B3LYP-D4/C-PCM with no outer waters run on aqueous [Fe(C2H4NO2)(OH)(H2O)3], octahedral, quintet, ligand bound by 1 amine N and 1 carboxyl O; ligand, in any protonation state: glycinate finished: Fe–O(carboxyl) distance = 2.120 Å, iron–amine nitrogen bond length = 2.225 Å, Fe–OH bond length = 1.959 Å, shortest Fe–Ow bond distance = 2.273 Å, length of the longest iron–water bond = 2.292 Å